First-principles data

Calculations on tetragonal KAuCl3 (space group I4/m) with r²SCAN+rVV10 yield a calculated Kane energy of the transition across the least direct gap of 2.15 eV. With r²SCAN, we obtain for hexagonal YPO4 (temperature: 300) a lattice thermal conductivity in its best direction at 300 K by the Boltzmann equation in r2SCAN of 4.79 W/(m K), a lattice thermal conductivity in r2SCAN at 300 K in the worst direction of 2.93 W/(m K), a ratio of the lattice thermal conductivity in r2SCAN at 300 K in the best direction to that in the worst of 1.6, a mean lattice thermal conductivity with one isotope of each element at 300 K by the Boltzmann equation in r2SCAN of 3.56 W/(m K), a mean width of the phonons, as a share of their frequency, in r2SCAN at 300 K of 2.0 % and a share of the lattice thermal conductivity that is tunnelling between modes at 300 K by the Boltzmann equation in r2SCAN of 10 %. With r²SCAN+rVV10, we obtain for rhombohedral BaSnI (space group R-3m) a formation energy of -1.33 eV/atom. With anisotropic Eliashberg theory in PBEsol, we obtain for cubic La7Lu (space group Fm-3m) a superconducting temperature by anisotropic Eliashberg theory of 8.0 K. Calculations on tetragonal BaCu8As4 (space group I4/m) with r²SCAN+rVV10 yield a magnetic moment of 0.00 μB/atom. Calculations on monoclinic KSbP2Se6 (space group P21) (start: r²SCAN) with G₀W₀@r²SCAN yield a least direct gap by G0W0 from r2SCAN of 2.97 eV and an excess of the least direct gap over the band gap by G0W0 from r2SCAN of 0.02 eV. Calculations on perovskite-type LaRh3B with GGA-PBEsol yield a magnetic moment of 0.00 μB/atom. With r²SCAN+rVV10, we obtain for rhombohedral LaSiI (space group R-3m) a formation energy of -1.28 eV/atom. With r²SCAN+D4, we obtain for alpha-ZrNI a hole mass in the lightest direction of 0.19 mₑ, a hole mass in the heaviest direction of 1.75 mₑ, a holes' distance to the next band at their edge of 0.22 eV and a mean hole mass within the layers of 0.35 mₑ. Calculations on orthorhombic SrI2 (space group Pnma) with r²SCAN+rVV10 yield a formation energy of -1.92 eV/atom. In the lab, SrI2 (SrI2 type) shows a formation enthalpy of -561 kJ/mol. With r²SCAN, of the electrons alone, at long wavelengths, we obtain for monoclinic ordered Ba0.5Sr0.5TiO3 (space group Cm) a refractive index of 2.319 and a birefringence of 0.069. When Ba0.5Sr0.5TiO3 (alloy, Pm-3m) is measured, the refractive index is 2.45 (film, at 470 nm, 298 K). With r²SCAN, we obtain for Ca3Hg4Te (space group R-3m) a volume of 27.7 Å³/atom.